DFT results

1. a-TiO$_2$ slab with 4.1 surface OH per nm², (dimethylamino)trimethylsilane adsorbed, 10 Pa gas pressure, 1.46 nm² cell: transition-state theory on r2SCAN+rVV10 (remark: not checked against measurements; one patch of a glass that a learned potential made) log10(equilibrium coverage) of the molecularly adsorbed species at 250 °C, as a fraction of sites and with reactions neglected -4.4
2. a-HfO$_2$ slab with 6.7 surface OH per nm², inhibitor layer of isopropanol (bound by iPrOH + OH* → C3H7O* + H2O), 1.19 nm² supercell: ωB97M-V//r2SCAN+rVV10 (remark: r2SCAN+rVV10 missed its lab check on layers' densities and losses; one patch of a glass that a learned potential made; the full layer is unfavourable at 200 °C and 100 Pa) reaction energy per added molecule from 4.2 to 5 per nm² 0.22 eV, reaction energy per added molecule from 5 to 5.9 per nm² 1.19 eV
3. isolated neutral Al–Cr atom pair, lowest state found, classical two-body scattering using the repulsive portion of V(R), COM collision energy: scalar-relativistic Hartree-Fock (remark: not checked against measurements) σ$_m$ at 100 eV 3.12 Å², σ$_m$ at 300 eV 1.77 Å², σ$_m$ at 1000 eV 0.786 Å², σ$_m$ at 3000 eV 0.354 Å²
4. OH-covered Cu$_2$O(100) (5.6 bridging OH per nm²), a model for native Cu oxide, reaction CoCp(CO)2 → C7H4CoO2* + H* (by C-H scission; CoCp(CO)2 = dicarbonyl(cyclopentadienyl)cobalt), 1.43 nm² supercell: rev-vdW-DF2//r2SCAN+rVV10 (remark: not checked against measurements) reaction energy from the separated reactants to the adsorbed products, with the surface annealed -0.71 eV
5. GaInO$_4$Zn (P2/m), indium–oxygen divacancy (V$_{In}$–V$_{O}$), cation-ordered, In site with 6 O neighbours (mean 2.19 Å) and O site with 3 In + 1 Zn neighbours (mean 2.12 Å), moment 1 μB in charge state +2 and 2 μB in charge state +1, metastable configuration at charge +1: HISS (remark: one charge is never the lowest (negative U); such barriers missed their lab check, and real ones can be far lower) classical barrier for hole capture at charge state +1 (configuration-coordinate diagram) 1.39 eV
6. Si3Ge (P-4m2) with N on 12.5% of the Ge sites (1.5×10²¹ cm⁻³), ordered alloy, periodic array of neutral dopants, at the undoped r2SCAN lattice, site symmetry m, no spin-orbit coupling: TASK on r2SCAN geometries (remark: not checked against measurements; another form is close in energy, and other methods may prefer it; one dopant per cell can't show mixed charge states) ratio of free-carrier concentration in the host bands to dopant concentration 0.00
7. single-atom Zr on a suspended graphene monolayer with a 21.8° misorientation tilt grain boundary built from pentagons and heptagons, where the adatom comes to rest: r2SCAN+rVV10 (remark: the spin state depends on the k-mesh) μ_Zr (Hirshfeld) 1.23 Bohr magnetons, total magnetic moment 2 Bohr magnetons
8. C substituting for one Al atom in the top layer of Al/Co-terminated CoAl(110), relaxed C position: off-site: r2SCAN+rVV10 on rescaled rev-vdW-DF2 geometries (remark: the same calculation in rev-vdW-DF2 missed its lab check on pure metals; the slab may have a lower magnetic state; a host atom moved far off its site) ΔE$_f$(C_Al) vs. CH$_4$(g) − 2 H$_2$(g) and solid Al 4.44 eV, segregation energy relative to the equivalent site 4.1 Å below the surface (negative if this site is favored) -1.08 eV
9. bare C54-TiSi2(001), F atom (bonded to Ti of the surface; one of 2 alike) of reacted MoF6 (split into F4Mo (on Si and Ti) and 2 × F (on Ti)), coverage 0.64 per nm²: PBEsol ΔSCF on r2SCAN+rVV10 geometries (remark: not checked against measurements; the thin slab distorts; the surface is metastable, as it has a lower form; other products may be lower) F 1s XPS chemical shift referenced to F bonded to Mo in the free MoF$_6$ molecule after addition of the adsorbate-free surface's work function -5.57 eV
10. an isolated pair of neutral Be and Nb atoms, lowest electronic state found, spin-unrestricted: scalar-relativistic r2SCAN expectation value of S² at a separation of 0.8 Å 0.76, expectation value of S² at a separation of 0.9 Å 0.77, expectation value of S² at a separation of 1 Å 0.78, expectation value of S² at a separation of 1.1 Å 0.80, expectation value of S² at a separation of 1.2 Å 0.84, expectation value of S² at a separation of 1.3 Å 0.94
11. Pt (Fm-3m), F trapped at a vacancy, F next to 12 Pt: r2SCAN (remark: run without spin, though r2SCAN would give the crystal moments; rough, from a coarse k-mesh) trace of the relaxation volume tensor -4.0 Å³
12. atomic W adsorbed on Si-terminated tetragonal WSi2(112): rev-vdW-DF2 adsorbate net charge from Bader charge analysis -0.07 e, adsorbate-induced work function change, one adsorbate per 1.24 nm² -0.16 eV, largest harmonic frequency of the adsorbed species 160 1/cm